Calculated properties

Formula & System & Theory & Remark & Result \\
\hline
a-HfO2 between two Ti3AlC(001) contacts & Al atom (bonded to 1 C at 2.17 Å, 5 Ti at 2.90 to 3.06 Å and 1 Hf at 3.33 Å; bonded to the added C; in the electrode's outer plane) at C on O's site (0.4 Å outside the electrode's outer plane) in a stack & LAK ΔSCF on r2SCAN geometries & atoms' shifts narrowly missed their lab check; one small model of the interface; includes a wider rearrangement of the stack; atoms move off their sites; the stack's own moments are left out; the frozen core made Al's shifts 12% off in test molecules & core-level Al 2p binding-energy shift (relative to the same atom without the defect) -0.28 eV \\
amorphous Al2O3 on amorphous InGaZnO4 & Al atom (bonded to 4 O at 1.69 to 1.82 Å; 2.8 Å from the defect's centre; 4.0 Å into the amorphous Al2O3 from the interface) at an O vacancy with added N (charge +4; spin moment 1 μB; 1.5 Å into the amorphous Al2O3 from the interface) in a stack & HSE06 ΔSCF & atoms' shifts narrowly missed their lab check; one small model of the interface; the mean of any spin-split line; includes a wider rearrangement of the stack; an unsure alignment; atoms move off their sites; the frozen core made Al's shifts 12% off in test molecules & core-level Al 2p binding-energy shift (relative to the mean line inside the amorphous Al2O3 without the defect) 0.61 eV \\